Calculated properties

LaRu2RhB2 (space group Cmmm)
functional: r2SCAN
free-carrier plasma energy without interband screening: 4.33 eV
minimum unscreened plasma energy over polarizations: 3.67 eV
lowest bulk plasmon energy: 13.52 eV
solar-weighted absorptance of an optically thick sample: 46 %
fraction of daylight transmitted by a 10-nm-thick film: 29 %
width of the hyperbolic frequency range: 0.00 eV